Ga3BP3Sb [Pmm2] by PBEsol+D3(BJ) => N(E) within ~0.4 eV of EF 0.080 states/eV per atom
Sr5P3O12 [P-1] by SevenNet-0 (machine-learned potential) => bulk modulus 65 GPa
CdHg2Te3 [C2], Bi substituting for Te (2-fold site), 8.33% Bi by mBJ => computed width of the largest electronic gap close to EF 0.527 eV, computed energy gap between occupied and unoccupied states 0.000 eV
IrPdGe [P4/nmm], Ni substitutional on Pd (Ni_Pd), 1 in every 8 substituted by DFT-PBEsol => unit-cell edge length a 3.866 Å, unit-cell edge length c 6.135 Å, average distance from the impurity site to its closest neighbour 2.381 Å, relative change in mean atomic volume -0.496 %